First-principles data

Task: estimate the r²SCAN result for As substituting for Sn in SnAu2U (space group R-3m, #166) (1 in 8).
Answer: total spin moment ms of the cell 0.000 Bohr magnetons

Q: What does r²SCAN+rVV10 give for a neutral Zn vacancy in ZnSi3O7 (space group Cc) (44-atom cell)?
A: The total spin moment ms of the cell is 2 Bohr magnetons and the largest on-site spin moment is 0.693 Bohr magnetons.

Q: What does GGA-PBEsol give for a neutral H self-interstitial in MgBaAsH (space group P4/nmm, #129) (32-atom cell)?
A: The total spin moment ms of the cell is 0.926 Bohr magnetons and the largest on-site spin moment is 0.167 Bohr magnetons.

Q: What does r²SCAN+D3(BJ) give for In7FeSe8 (space group Cm) (far pair)?
A: The total spin moment ms of the cell is 8 Bohr magnetons and the largest on-site spin moment is 3.542 Bohr magnetons.

Q: What does LDA give for a neutral Br interstitial in Ba2CN2Br2 (space group C2/m) (28-atom cell)?
A: The total spin moment ms of the cell is 0.993 Bohr magnetons and the largest on-site spin moment is 0.101 Bohr magnetons.

Task: estimate the GGA-PBEsol result for N substituting for O (site 1 of 4) in ordered Mg0.25Zn0.75O (space group Pmc21, #26) (6.25% N).
Answer: total spin moment ms of the cell 1 Bohr magnetons and largest on-site spin moment 0.477 Bohr magnetons

Task: estimate the EV93 result for Bi substituting for Se in SnAg2BeSe4 (space group I-4, #82) (1 in 16).
Answer: total spin moment ms of the cell 1 Bohr magnetons and largest on-site spin moment 0.311 Bohr magnetons

Q: What does LDA give for S substituting for Br in Y3O4Br (space group Cmcm, #63) (1 in 4)?
A: The total spin moment ms of the cell is 1 Bohr magnetons and the largest on-site spin moment is 0.766 Bohr magnetons.

Q: What does r²SCAN give for a neutral O self-interstitial in PtMnBaO6 (space group P312, #149) (27-atom cell)?
A: The total spin moment ms of the cell is 5 Bohr magnetons and the largest on-site spin moment is 2.386 Bohr magnetons.

Q: What does r²SCAN give for Zn substituting for Al (site 2 of 3) in Al3Ga3ScN7 (space group Cm, #8) (1 in 9)?
A: The total spin moment ms of the cell is 1 Bohr magnetons and the largest on-site spin moment is 0.321 Bohr magnetons.

Task: estimate the TM result for Fe substituting for Al in chalcopyrite silver aluminum ditelluride (25% Fe).
Answer: total spin moment ms of the cell 5 Bohr magnetons and largest on-site spin moment 3.456 Bohr magnetons

Q: What does LDA give for neutral antisite Na on the Sn sublattice in SnCdNa2O4 (space group P2/m, #10) (32-atom cell)?
A: The total spin moment ms of the cell is 3 Bohr magnetons and the largest on-site spin moment is 0.464 Bohr magnetons.

Q: What does r²SCAN give for neutral antisite As on the Cl sublattice (site 3 of 3) in Zn3AsCl3 (space group Pm, #6) (28-atom cell) (remark: doubtful: the moment doesn't fit the electron count, so bands are partly filled on this k-mesh)?
A: The total spin moment ms of the cell is 1.685 Bohr magnetons and the largest on-site spin moment is 0.492 Bohr magnetons.

Q: What does AM05 give for Hg substituting for Al in AlCd2AgS4 (space group I-42m, #121) (1 in 4) (remark: doubtful)?
A: The total spin moment ms of the cell is 0.192 Bohr magnetons and the largest on-site spin moment is 0.019 Bohr magnetons.

Task: estimate the r²SCAN result for Mo substituting for Zn in ZnN6 (space group C2, #5) (12.5% Mo).
Answer: total spin moment ms of the cell 2 Bohr magnetons

Q: What does optPBE-vdW give for a neutral Ni vacancy in Pd3NiS4 (space group P42/m) (32-atom cell) (remark: doubtful)?
A: The total spin moment ms of the cell is 0.348 Bohr magnetons and the largest on-site spin moment is 0.031 Bohr magnetons.

Task: estimate the LDA+U result for Mn substituting for Li (site 2 of 2) in antifluorite CoLi6O4 (8.33% Mn).
Answer: total spin moment ms of the cell 10 Bohr magnetons and largest on-site spin moment 3.960 Bohr magnetons

Task: estimate the WC result for La substituting for Sr in AlRuSr2O6 (space group Fm-3m, #225) (1 in 8) (remark: not the ground state).
Answer: total spin moment ms of the cell 10.98 Bohr magnetons and largest on-site spin moment 1.653 Bohr magnetons

Task: estimate the r²SCAN result for a neutral missing Cl atom in vanadium trichloride (space group P-31m, #162) (24-atom cell).
Answer: total spin moment ms of the cell 13 Bohr magnetons and largest on-site spin moment 2.001 Bohr magnetons

Q: What does PBEsol+D3(BJ) give for a neutral missing Cd atom (site 3 of 5) in Cd5MgS4Te2 (space group Cm, #8) (36-atom cell) (remark: doubtful)?
A: The total spin moment ms of the cell is 0.411 Bohr magnetons and the largest on-site spin moment is 0.139 Bohr magnetons.

Task: estimate the BEEF-vdW result for Li substituting for W in 2H-tungsten(IV) selenide (1 in 18) (remark: doubtful: the moment doesn't fit the electron count, so bands are partly filled on this k-mesh).
Answer: total spin moment ms of the cell 2.001 Bohr magnetons and largest on-site spin moment 0.158 Bohr magnetons

Task: estimate the r²SCAN result for Eu substituting for La in delafossite CuLaO2 (6.25% Eu).
Answer: total spin moment ms of the cell 6 Bohr magnetons and largest on-site spin moment 6.174 Bohr magnetons

Task: estimate the r²SCAN result for Ba substituting for La (7-fold site) in lanthanum monosilicate (space group P21/c, #14) (1 in 8).
Answer: total spin moment ms of the cell 1 Bohr magnetons and largest on-site spin moment 0.466 Bohr magnetons

Q: What does PBEsol+SOC give for N substituting for O (site 1 of 8) in Al10MgO16 (space group R3m, #160) (1 in 16)?
A: The total spin moment ms of the cell is 0.998 Bohr magnetons, the largest on-site spin moment is 0.426 Bohr magnetons and the highest atom-resolved orbital moment mL in absolute value is 0.001 Bohr magnetons.

Task: estimate the GGA-PBEsol result for S substituting for Cl in CoNa2F2Cl2 (space group C2/m, #12) (1 in 8).
Answer: total spin moment ms of the cell 12.99 Bohr magnetons and largest on-site spin moment 2.631 Bohr magnetons

Task: estimate the GGA-PBEsol result for a neutral missing Cs atom in MnGdCsSe3 (space group Cmcm, #63) (36-atom cell) (remark: not the ground state).
Answer: total spin moment ms of the cell 71 Bohr magnetons and largest on-site spin moment 7.016 Bohr magnetons

Q: What does rVV10 give for Ru substituting for Ta in trirutile zinc tantalate (1 in 8)?
A: The total spin moment ms of the cell is 3.009 Bohr magnetons and the largest on-site spin moment is 1.908 Bohr magnetons.

Task: estimate the HSE06 result for Sb substituting for S in MnZn2AgS4 (space group I-42m, #121) (1 in 16).
Answer: total spin moment ms of the cell 15 Bohr magnetons and largest on-site spin moment 4.147 Bohr magnetons

Q: What does r²SCAN+D4 give for a neutral missing F atom in KBPO4F (space group Cc, #9) (48-atom cell)?
A: The total spin moment ms of the cell is 1 Bohr magnetons and the largest on-site spin moment is 0.189 Bohr magnetons.

Task: estimate the OFR2 result for Cs substituting for Ba in RuLaBa2O6 (space group P-1, #2) (1 in 6) (remark: not the ground state).
Answer: total spin moment ms of the cell 8 Bohr magnetons and largest on-site spin moment 1.796 Bohr magnetons

Q: What does GGA-PBEsol give for neutral H in an interstitial position in ferrous sulphate (space group Pnma, #62) (48-atom cell)?
A: The total spin moment ms of the cell is 31 Bohr magnetons and the largest on-site spin moment is 3.387 Bohr magnetons.

Q: What does HSE06 give for a neutral P vacancy (site 1 of 4) in GaAl7P4As4 (space group P1) (32-atom cell) (remark: doubtful)?
A: The total spin moment ms of the cell is 0.000 Bohr magnetons and the largest on-site spin moment is 0.000 Bohr magnetons.